According to LDA, monoclinic C$_{6}$H$_{6}$N$_{2}$OSe$_{2}$ in P2$_{1}$ (lattice fixed to that of C$_{6}$H$_{6}$N$_{2}$OS$_{2}$) has a calculated electronic band gap of 1.15 eV.

At the GGA-PBEsol level, cubic TaZn$_{7}$ in Fm$\bar{3}$m shows a density of states within about 0.2 eV of the Fermi energy of 0.281 states/eV per atom.

According to r²SCAN, rhombohedral Zr$_{3}$O in R32 has a ΔE$_{f}$ of -1.55 eV/atom.

According to rev-vdW-DF2, monoclinic In$_{2}$Ga$_{4}$SeS$_{5}$ in Cm has an effective mass of electrons of 0.15 m_e.

According to LDA (VWN), NaCl-type NpP has a magnetic moment of 1.75 μB/atom.

At the LDA level, tetragonal LiSbO$_{2}$ in P4/nmm shows a calculated electronic band gap of 0.96 eV.

According to r2SCAN+rVV10, trigonal PtZr$_{3}$Se$_{6}$Te$_{2}$ in P3m1 (at p = 4.5 GPa) has a density of states within about 0.4 eV of the Fermi energy of 0.235 states/eV per atom.

According to r²SCAN, monoclinic Ta$_{7}$VC$_{4}$ in Pm has an average volume per atom of 13.5 Å^3/atom.